Simulation summary

compound & system & functional & remark & result \\
\hline
hydroxylated bixbyite Y$_2$O$_3$(111) (3.1 bridging OH per nm²) with adsorbed B$_2$H$_6$ & molecularly adsorbed at 0.52 per nm² & HSE06-D3//r2SCAN+rVV10 & not checked against measurements; at best metastable, as a reacted form is lower in r2SCAN+rVV10 & adsorption energy, defined as E(adsorbate/surface) − E(surface) − E(free adsorbate) -0.58 eV \\
reaction Ir(CH3C(O)CHC(CH2)O)* → Ir* + CH3C(O)CHC(CH2)O* on Si-terminated IrSi(011) (axes b < a < c) & - & rev-vdW-DF2 & the surface itself rearranges; the barrier may be too low, as DFT didn't follow the whole path; DFT didn't follow the whole path & stretched Ir-C bond length in the TS geometry (bond breaking) 3.05 Å; ν$_{imag}$ of the transition state (magnitude, slab frozen) 126 cm-1; net Bader charge on the adsorbate in the activated complex -2.35 e; ZPVE correction to the forward barrier height -0.01 eV \\